DFT results

Q: What does r2SCAN on r2SCAN+rVV10 geometries give for a C atom (bonded to 2 H and 2 C; one of 2 alike) of intact adsorbed butanal on bare Co(0001) slab (adsorbate coverage of 1.19 per nm²) (remark: the hole is probably overscreened in this small cell; a charge-transfer final state, so the main line may lie higher)?
A: The Bader charge on C in the core-hole state, including the charge of the hole is -1.05 e and the ΔN_Bader of the adsorbate (core-hole state minus ground state, overestimates charge transfer) is 0.55.

Task: estimate the r2SCAN on r2SCAN+rVV10 geometries result for a C atom (bonded to 3 H and Si; one of 3 alike) of intact adsorbed SiMe3(OMe) on hydroxylated (-111) face of monoclinic-phase ZrO2 bearing 4.5 bridging OH groups per square nanometer (adsorbate coverage of 0.75 per nm²) (remark: a bond of the surface opens).
Answer: initial-state Bader charge of C (no core hole) -0.70 e, Bader charge on C in the core-hole state, including the charge of the hole -1.40 e, ΔN_Bader of the adsorbate (core-hole state minus ground state, overestimates charge transfer) 0.08 and peak-to-peak variation of the initial-state carbon 1s shift among like atoms 0.36 eV

Task: estimate the r2SCAN on r2SCAN+rVV10 geometries result for a C atom (in CH3Al; bonded to 3 H and Al) of reacted AlMe3 (split into CH3Al (on N) and 2 × CH3 (on Si)) on pristine β-Si3N4(10-10) (adsorbate coverage of 0.76 per nm²) (remark: other products may be lower).
Answer: initial-state Bader charge of C (no core hole) -0.79 e, Bader charge on C in the core-hole state, including the charge of the hole -1.39 e and ΔN_Bader of the adsorbate (core-hole state minus ground state, overestimates charge transfer) 0.17

Q: What does r2SCAN on r2SCAN+rVV10 geometries give for a C atom (bonded to 3 H and C; one of 4 alike) of intact adsorbed Hf(NEtMe)4 on bare Mo(110) (coverage 0.65 per nm²) (remark: a charge-transfer final state, so the main line may lie higher)?
A: The Bader charge on C in the core-hole state, including the charge of the hole is -1.11 e and the ΔN_Bader of the adsorbate (core-hole state minus ground state, overestimates charge transfer) is 0.53.